Calculated properties

1. AuAgSn8 (C222, No. 21), +1.5% (001) biaxial strain: DFT-PBEsol unit-cell parameter a 6.603 Å, cell length b 11.86 Å, lattice parameter c 6.435 Å, density 8.266 g/cm^3, average nearest-neighbor distance ⟨d_NN⟩ 2.865 Å, shortest Ag–neighbor distance in the first coordination shell 2.869 Å
2. InAuO (Cmme, No. 67): DFT-PBEsol unit-cell parameter a 6.204 Å, cell length b 8.476 Å, lattice parameter c 4.500 Å, density 9.200 g/cm^3, average nearest-neighbor distance ⟨d_NN⟩ 2.119 Å, shortest Au–neighbor distance in the first coordination shell 2.014 Å
3. HfZr3O8 (I-42m, No. 121), -1.2% (001) biaxial strain: DFT-PBE unit-cell parameter a 5.048 Å, lattice parameter c 10.60 Å, density 7.132 g/cm^3, average nearest-neighbor distance ⟨d_NN⟩ 2.057 Å, shortest Hf–neighbor distance in the first coordination shell 2.047 Å, largest Hf–ligand distance in the first coordination shell 2.047 Å
4. Fe3Co2Pd (P-3m1, No. 164): DFT-PBEsol unit-cell parameter a 4.050 Å, lattice parameter c 5.038 Å, density 9.090 g/cm^3, average nearest-neighbor distance ⟨d_NN⟩ 2.431 Å
5. RuCo2Ni2Si10 (R3m), +1.2% biaxial strain in the (0001) plane: DFT-PBEsol unit-cell parameter a 3.826 Å, lattice parameter c 47.07 Å, density 5.152 g/cm^3, average nearest-neighbor distance ⟨d_NN⟩ 2.308 Å, shortest Co–neighbor distance in the first coordination shell 2.239 Å, largest Co–ligand distance in the first coordination shell 2.342 Å
6. In8SeSTe6 (Cmm2, No. 35), P = 1 GPa: DFT-r2SCAN unit-cell parameter a 7.048 Å, cell length b 11.84 Å, lattice parameter c 11.81 Å, density 6.049 g/cm^3, average nearest-neighbor distance ⟨d_NN⟩ 2.893 Å, shortest Te–neighbor distance in the first coordination shell 2.815 Å
7. Li12Mn4SO11 (Amm2, No. 38), +1% (010) biaxial strain: DFT-PBEsol (remark: not the ground state) unit-cell parameter a 3.596 Å, cell length b 12.72 Å, lattice parameter c 13.02 Å, density 2.850 g/cm^3, average nearest-neighbor distance ⟨d_NN⟩ 1.897 Å, shortest S–neighbor distance in the first coordination shell 2.207 Å
8. In8GeSiO16 (P-1, No. 2), P = 6 GPa: DFT-PBEsol unit-cell parameter a 6.306 Å, cell length b 6.450 Å, lattice parameter c 8.260 Å, density 6.627 g/cm^3, average nearest-neighbor distance ⟨d_NN⟩ 1.960 Å
9. Sn3SiGe4 (P3m1, No. 156), +1% (0001) biaxial strain: DFT-PBE unit-cell parameter a 4.320 Å, lattice parameter c 14.02 Å, density 4.944 g/cm^3, average nearest-neighbor distance ⟨d_NN⟩ 2.597 Å, shortest Sn–neighbor distance in the first coordination shell 2.619 Å, largest Sn–ligand distance in the first coordination shell 2.714 Å
10. WMoS3Se (P3m1): PBE+D3(BJ) unit-cell parameter a 3.183 Å, lattice parameter c 12.26 Å, density 7.022 g/cm^3, average nearest-neighbor distance ⟨d_NN⟩ 2.426 Å, shortest W–neighbor distance in the first coordination shell 2.406 Å, largest W–ligand distance in the first coordination shell 2.525 Å
11. Nb2CoC2 (P4/mbm, No. 127): DFT-PBE unit-cell parameter a 5.747 Å, lattice parameter c 3.242 Å
12. TlGaSeTe (Fmmm, No. 69): DFT-PBE unit-cell parameter a 6.740 Å, cell length b 11.83 Å, lattice parameter c 12.08 Å, density 6.626 g/cm^3, average nearest-neighbor distance ⟨d_NN⟩ 2.751 Å, shortest Tl–neighbor distance in the first coordination shell 3.370 Å
13. MgPr2Ni9 (R3m, No. 160): DFT-PBE unit-cell parameter a 4.986 Å, lattice parameter c 24.15 Å
14. Cu2FeSSe2 (P3m1): DFT-PBEsol unit-cell parameter a 3.757 Å, lattice parameter c 17.22 Å, density 5.885 g/cm^3, average nearest-neighbor distance ⟨d_NN⟩ 2.287 Å, shortest S–neighbor distance in the first coordination shell 2.212 Å, largest S–ligand distance in the first coordination shell 2.499 Å
15. W3MoS8 (Imm2, No. 44), +1% (010) biaxial strain: PBE+D3(BJ) unit-cell parameter a 3.184 Å, cell length b 24.15 Å, lattice parameter c 5.515 Å, density 7.079 g/cm^3, average nearest-neighbor distance ⟨d_NN⟩ 2.411 Å, shortest Mo–neighbor distance in the first coordination shell 2.408 Å
16. CoSe (cobalt monoselenide) (P6_3/mmc, No. 194), P = 3 GPa: DFT-PBEsol unit-cell parameter a 3.529 Å, lattice parameter c 5.074 Å, density 8.370 g/cm^3, average nearest-neighbor distance ⟨d_NN⟩ 2.400 Å, shortest Se–neighbor distance in the first coordination shell 2.400 Å, largest Se–ligand distance in the first coordination shell 2.400 Å [experimental value: CoSe (NiAs type, P63/mmc) at ambient pressure: a = 3.61, c = 5.28 Å (composition may deviate from nominal); CoSe (hexagonal, P63/mmc) at ambient pressure: density 7.65 g/cm³ (298 K)]